Simulation summary

Within optB88-vdW on rev-vdW-DF2 geometries, an ordered monolayer of the thiol C8H18S (R-SH → RS* + H*, R = octyl, H* on a surface anion) on clean rutile GeO2 (110) surface (remark: not checked against measurements; sensitive to the slab's thickness; a small difference, which magnifies errors) is found to have an incremental reaction energy per added molecule (2.80 → 3.74 nm⁻², negative if exothermic) of -1.4 eV.